DFT results

With r²SCAN, we obtain for intermetallic LuScIrZn (space group P4/nmm, #129) a heat of formation of -0.76 eV per atom.